Computed values

At the r2SCAN + spin-orbit coupling level, Ag2CuCl2F [Cmc21] shows an electronic band gap at the r2SCAN+SOC level of 1.08 eV. According to r2SCAN + spin-orbit coupling, Ba2ZnAlF9 [Pnma] has an electronic band gap at the r2SCAN+SOC level of 6.69 eV. According to r2SCAN + spin-orbit coupling, Cs2CeSnS4 [P2/m] has an electronic band gap at the r2SCAN+SOC level of 0.16 eV. At the r2SCAN + spin-orbit coupling level, YH2Cl [R-3m] shows an electronic band gap at the r2SCAN+SOC level of 2.04 eV.